Computed values

## (C₄H₆O₂N₂)(C₄H₄O₄) (P1̄, triclinic)
r²SCAN+rVV10 shifted to the HSE06 gap results
onset of direct absorption at 1 per μm: 4.34 eV
computed onset above band gap: 0.39 eV
onset of direct absorption at 10 per μm: 5.25 eV
direct absorption at 589 nm: 0.00 per μm
efficiency of an ideal solar cell 0.5 μm thick by direct absorption: 0.0 %

## Tb3SbO7 (Cmcm)
r²SCAN shifted to the HSE06 gap results
remark: 4f levels left out
onset of direct absorption at 1 per μm: 5.18 eV
computed onset above band gap: 0.50 eV
onset of direct absorption at 10 per μm: 5.97 eV
direct absorption at 589 nm: 0.00 per μm
efficiency of an ideal solar cell 0.5 μm thick by direct absorption: 0.0 %

## NaMnInF₆ (P4₂nm, tetragonal)
r²SCAN+U shifted to the HSE06 gap results
onset of direct absorption at 1 per μm: 4.99 eV
computed onset above band gap: 0.77 eV
onset of direct absorption at 10 per μm: 6.06 eV
direct absorption at 589 nm: 0.00 per μm
efficiency of an ideal solar cell 0.5 μm thick by direct absorption: 0.0 %

## C₁₅H₁₃BrN₂ (P1̄, triclinic)
r²SCAN+rVV10 shifted to the HSE06 gap results
onset of direct absorption at 1 per μm: 3.97 eV
computed onset above band gap: 0.03 eV
onset of direct absorption at 10 per μm: 4.02 eV
direct absorption at 589 nm: 0.00 per μm
efficiency of an ideal solar cell 0.5 μm thick by direct absorption: 0.0 %

## TaAsO4 (Pnna)
r²SCAN shifted to the HSE06 gap results
onset of direct absorption at 1 per μm: 4.63 eV
computed onset above band gap: 0.35 eV
onset of direct absorption at 10 per μm: 5.04 eV
direct absorption at 589 nm: 0.00 per μm
efficiency of an ideal solar cell 0.5 μm thick by direct absorption: 0.0 %

## Tl₂U₃O₈(TeO₃)₂ (P1̄, triclinic)
r²SCAN shifted to the HSE06 gap + SOC results
onset of direct absorption at 1 per μm: 3.59 eV
computed onset above band gap: 0.13 eV
onset of direct absorption at 10 per μm: 4.15 eV
direct absorption at 589 nm: 0.00 per μm
efficiency of an ideal solar cell 0.5 μm thick by direct absorption: 0.9 %

## beta-Li₂SO₄
r²SCAN shifted to the HSE06 gap results
onset of direct absorption at 1 per μm: 9.15 eV
computed onset above band gap: 1.00 eV
onset of direct absorption at 10 per μm: 9.96 eV
direct absorption at 589 nm: 0.00 per μm
efficiency of an ideal solar cell 0.5 μm thick by direct absorption: 0.0 %

## CaMgAmNbO₆ (Pc, monoclinic)
r²SCAN shifted to the HSE06 gap results
onset of direct absorption at 1 per μm: 3.24 eV
computed onset above band gap: 0.18 eV
onset of direct absorption at 10 per μm: 3.35 eV
direct absorption at 589 nm: 0.00 per μm
efficiency of an ideal solar cell 0.5 μm thick by direct absorption: 2.3 %

## LiYbAlCl₆ (P3̄1c, trigonal)
r²SCAN shifted to the HSE06 gap results
onset of direct absorption at 1 per μm: 3.40 eV
computed onset above band gap: 0.01 eV
onset of direct absorption at 10 per μm: 3.48 eV
direct absorption at 589 nm: 0.00 per μm
efficiency of an ideal solar cell 0.5 μm thick by direct absorption: 1.7 %

## C₁₁H₁₄O₃ (P1, triclinic)
r²SCAN+rVV10 shifted to the HSE06 gap results
onset of direct absorption at 1 per μm: 5.70 eV
computed onset above band gap: 0.02 eV
onset of direct absorption at 10 per μm: 5.72 eV
direct absorption at 589 nm: 0.00 per μm
efficiency of an ideal solar cell 0.5 μm thick by direct absorption: 0.0 %

## Cs₄Mg₃F₁₀ (Cmce, orthorhombic)
r²SCAN shifted to the HSE06 gap results
onset of direct absorption at 1 per μm: 8.74 eV
computed onset above band gap: 0.20 eV
onset of direct absorption at 10 per μm: 9.55 eV
direct absorption at 589 nm: 0.00 per μm
efficiency of an ideal solar cell 0.5 μm thick by direct absorption: 0.0 %

## Rb₃TmNb₂O₈ (P3̄m1, trigonal)
r²SCAN shifted to the HSE06 gap results
remark: 4f levels left out
onset of direct absorption at 1 per μm: 6.09 eV
computed onset above band gap: 0.11 eV
onset of direct absorption at 10 per μm: 6.52 eV
direct absorption at 589 nm: 0.00 per μm
efficiency of an ideal solar cell 0.5 μm thick by direct absorption: 0.0 %

## C₁₂H₁₀O₁₆Tb₂ (P1̄, triclinic)
r²SCAN+rVV10 shifted to the HSE06 gap results
remark: 4f levels left out
onset of direct absorption at 1 per μm: 4.72 eV
computed onset above band gap: 0.02 eV
onset of direct absorption at 10 per μm: 4.79 eV
direct absorption at 589 nm: 0.00 per μm
efficiency of an ideal solar cell 0.5 μm thick by direct absorption: 0.0 %

## Cs₃NpO₂Cl₄ (C2/c, monoclinic)
r²SCAN+rVV10 shifted to the HSE06 gap results
onset of direct absorption at 1 per μm: 6.15 eV
computed onset above band gap: 2.08 eV
onset of direct absorption at 10 per μm: 6.34 eV
direct absorption at 589 nm: 0.00 per μm
efficiency of an ideal solar cell 0.5 μm thick by direct absorption: 0.0 %

## K₃Ce₂YSe₆ (C2/m, monoclinic)
r²SCAN+rVV10 shifted to the HSE06 gap results
onset of direct absorption at 1 per μm: 3.21 eV
computed onset above band gap: 0.27 eV
onset of direct absorption at 10 per μm: 5.13 eV
direct absorption at 589 nm: 0.00 per μm
efficiency of an ideal solar cell 0.5 μm thick by direct absorption: 1.7 %

## Na3(NO3)(SO4)·H2O (P21/m)
r²SCAN+rVV10 shifted to the HSE06 gap results
onset of direct absorption at 1 per μm: 5.22 eV
computed onset above band gap: 0.04 eV
onset of direct absorption at 10 per μm: 6.55 eV
direct absorption at 589 nm: 0.00 per μm
efficiency of an ideal solar cell 0.5 μm thick by direct absorption: 0.0 %

## Ba₃SrCa₂Mo₂O₁₂ (P4̄m2, tetragonal)
r²SCAN shifted to the HSE06 gap results
onset of direct absorption at 1 per μm: 3.85 eV
computed onset above band gap: 0.40 eV
onset of direct absorption at 10 per μm: 4.03 eV
direct absorption at 589 nm: 0.00 per μm
efficiency of an ideal solar cell 0.5 μm thick by direct absorption: 0.4 %

## RbBaMoF6 (P-31c)
r²SCAN+U shifted to the HSE06 gap results
onset of direct absorption at 1 per μm: 5.94 eV
computed onset above band gap: 1.87 eV
onset of direct absorption at 10 per μm: 8.22 eV
direct absorption at 589 nm: 0.00 per μm
efficiency of an ideal solar cell 0.5 μm thick by direct absorption: 0.0 %

## YInGa₂Cl₆ (R3, rhombohedral)
r²SCAN+rVV10 shifted to the HSE06 gap results
onset of direct absorption at 1 per μm: 3.89 eV
computed onset above band gap: 0.13 eV
onset of direct absorption at 10 per μm: 3.93 eV
direct absorption at 589 nm: 0.00 per μm
efficiency of an ideal solar cell 0.5 μm thick by direct absorption: 0.1 %

## AgPS₂ (R3̄, rhombohedral)
r²SCAN shifted to the HSE06 gap results
onset of direct absorption at 1 per μm: 2.86 eV
computed onset above band gap: 0.15 eV
onset of direct absorption at 10 per μm: 3.26 eV
direct absorption at 589 nm: 0.00 per μm
efficiency of an ideal solar cell 0.5 μm thick by direct absorption: 6.0 %

## KCuHfF₇ (Cmcm, orthorhombic)
r²SCAN shifted to the HSE06 gap results
onset of direct absorption at 1 per μm: 5.03 eV
computed onset above band gap: 0.01 eV
onset of direct absorption at 10 per μm: 6.11 eV
direct absorption at 589 nm: 0.00 per μm
efficiency of an ideal solar cell 0.5 μm thick by direct absorption: 0.0 %

## Ra₂OBrF (P3m1, trigonal)
r²SCAN+rVV10 shifted to the HSE06 gap results
onset of direct absorption at 1 per μm: 4.36 eV
computed onset above band gap: 0.71 eV
onset of direct absorption at 10 per μm: 5.01 eV
direct absorption at 589 nm: 0.00 per μm
efficiency of an ideal solar cell 0.5 μm thick by direct absorption: 0.0 %

## Na₇O₂I₂Cl (I4/mmm, tetragonal)
r²SCAN shifted to the HSE06 gap results
onset of direct absorption at 1 per μm: 3.68 eV
computed onset above band gap: 0.04 eV
onset of direct absorption at 10 per μm: 5.37 eV
direct absorption at 589 nm: 0.00 per μm
efficiency of an ideal solar cell 0.5 μm thick by direct absorption: 0.6 %

## C9H10N2O4S (P21)
r²SCAN+rVV10 shifted to the HSE06 gap results
onset of direct absorption at 1 per μm: 4.83 eV
computed onset above band gap: 0.20 eV
onset of direct absorption at 10 per μm: 4.86 eV
direct absorption at 589 nm: 0.00 per μm
efficiency of an ideal solar cell 0.5 μm thick by direct absorption: 0.0 %